First-principles data

Compound & Symmetry & Method & Magnetic moment [Bohr magnetons per atom] \\
\hline
orthorhombic VWCoNiB$_{2}$ & Pmn2$_{1}$, orthorhombic & r²SCAN & 0.0 \\
tetragonal Y$_{3}$S$_{4}$ & I4/mmm, tetragonal & r²SCAN & 0.0 \\
LaYCu6Ga4Rh4O24 & Fd-3 & r²SCAN & 0.0 \\
monoclinic CdZn$_{3}$Be$_{4}$Se$_{8}$ & Pm, monoclinic & r²SCAN & 0.0 \\
Ca2Mo3As3 & P-6m2 & r²SCAN & 0.0 \\
hexagonal Lu$_{2}$ZnSe$_{4}$ & P6$_{3}$mc, hexagonal & r2SCAN+rVV10 & 0.0 \\
hexagonal Cu$_{3}$Nb$_{7}$O$_{19}$ & P6$_{3}$/m, hexagonal & r²SCAN & 0.0 \\
orthorhombic Ni$_{4}$Cu$_{20}$Be$_{22}$PbSn & Amm2, orthorhombic & r²SCAN & 0.0 \\
monoclinic YSnF$_{7}$ & P2$_{1}$, monoclinic & r2SCAN+rVV10 & 0.0 \\
hexagonal BaLaBeO$_{3}$F & P$\bar{6}$m2, hexagonal & r2SCAN+rVV10 & 0.0 \\
monoclinic Ir$_{5}$Ge & C2/m, monoclinic & r²SCAN & 0.0 \\
monoclinic Pt$_{2}$AuSe$_{6}$ & C2/m, monoclinic & r²SCAN & 0.0 \\
HfV4O12 & R-3 & HSE06 & 0.0 \\
tetragonal Li$_{31}$Cu(CN$_{2}$)$_{16}$ & I$\bar{4}$2m, tetragonal & r²SCAN & 0.0 \\
tetragonal CaZr$_{2}$C$_{2}$O & P4/nmm, tetragonal & r²SCAN & 0.0 \\
Zr3Ni2Si3 & Pnma & r²SCAN & 0.0 \\